Computed values

Within r2SCAN, a neutral Cu_Ni center (next to 3 Cu and 9 Ni) in monoclinic Ni3Cu [C2/m] (36 atoms per supercell) is found to have an average nearest-neighbor outward relaxation at the defect site of 0.012 Å and a maximum displacement of a host atom from its unrelaxed position of 0.025 Å.
Within r²SCAN+D3(BJ)-ATM, a neutral V_Ag center in triclinic PdAg2F5 [P-1] (32 atoms per supercell) is found to have a calculated HOMO-LUMO energy gap ΔE_HL of 0.000 eV.
rhombohedral ScHf2Rh4Zn [R-3m] was studied in optPBE-vdW, where its electronic density of states near the Fermi level (within about 0.4 eV) equals 0.579 states/eV per atom.
hexagonal LaZn3N3 [P63/mmc] was studied in r2SCAN, where its unit-cell edge length a equals 3.496 Å and its c-axis lattice parameter equals 17.64 Å.
Within HSE06, monoclinic MoNbAs3 [C2/m] (remark: doubtful: it includes the strain energy of another functional's geometry) is found to have a ΔH_f of -0.41 eV per atom.
Within r2SCAN, YLu2Ni3In3 [Amm2] is found to have a V/N of 19.4 Å3/atom.
Within r2SCAN, a (10-11)-oriented surface of rhombohedral Fe2Co2Al [R-3m] (film thickness 9.9 Å) is found to have a calculated band gap of 0.00 eV.
A (110)-oriented surface of tetragonal CoCu3Al [I4mm] (film thickness 3.8 Å) was studied in r2SCAN, where its electronic density of states near the Fermi level (within about 0.2 eV) equals 0.385 states/eV per atom, its spin polarisation of the electronic states near the Fermi level equals -10.46 % and its maximum site-projected spin moment equals 2.059 Bohr magnetons.
A (110)-oriented surface of cubic TaV2Ru [F-43m] (film thickness 8.6 Å) was studied in HSE06, where its electron work function equals 4.70 eV.
triclinic Cd2Hg4Se5S [P1] was studied in BLYP+D3 (remark: doubtful: it includes the strain energy of another functional's geometry), where its ΔH_f equals -0.47 eV per atom.
A Sn_Ti center in gamma-titanium aluminide [P4/mmm] (substitution level 1/16) was studied in r²SCAN+SOC (remark: doubtful: it includes the strain energy of another functional's geometry), where its substitutional energy equals 1.08 eV.
The (010) surface of LaY4P5 [Immm] (11.4 Å film) was studied in optB88-vdW (remark: doubtful), where its electron work function equals 3.66 eV.